Calculated properties

formula; symmetry; functional; formation enthalpy [eV atom⁻¹]
Ba24CuSb7(BO3)8; P-3m1; HSEsol; -2.40